[HSE] ZnGeP2 (P-4m2), under biaxial strain of +3% in the (001) plane: computed smallest valence-to-conduction band gap at the same k-point = 0.832 eV [measured: unstrained ZnGeP2 (chalcopyrite, I-42d): smallest direct gap = 2.37 eV (298 K)]
[r²SCAN] Pb5S4Te (C2/m) (remark: doubtful): harmonic average of the effective mass of holes over crystal directions = 0.158 m_0
[r²SCAN] SrPdAg4 (P-6m2), keeping the SrPdCu4 lattice: mean density of states in a window of roughly ±0.2 eV centred on E_F = 0.223 states/eV per atom
[HSE] SrCd3O4 (Pm-3m): computed bandgap = 1.00 eV
[SevenNet-l3i5 (machine-learned potential)] Sr2CN2F2 (P-3m1), -0.5% uniaxial strain along [1-100]: E(ε) − E(0) = 0.089 meV per atom, uniaxial stress (tension positive) = -0.323 GPa
[LDA] PdAs2 (C2/c) (remark: doubtful: the gap is so narrow that the bands may be inverted): electron effective mass = 0.10 m_0
[GGA-PBEsol] ordered Ti1.5Zr1.5MoC4 (P3m1) (remark: without LO-TO splitting): highest-frequency Γ mode without LO–TO splitting = 758 cm⁻¹
[r²SCAN] Cd2SSe (I41/amd), +0.75% biaxial strain in the (001) plane: V/N = 21.8 Å3/atom